Computed values

Formula	Symmetry	Method	Calculated minimum vertical band gap [eV]
Ga₇AlAs₈	Cm, monoclinic	HSE06@PBE	0.975